{"formula": "PuMn2CaO6", "sg": "Cm", "xc": "r2SCAN+U", "Bader partial charge averaged over Ca sites [e]": 1.61, "Bader partial charge averaged over Mn sites [e]": 1.86, "Bader partial charge averaged over Pu sites [e]": 2.32, "Bader partial charge averaged over O sites [e]": -1.27}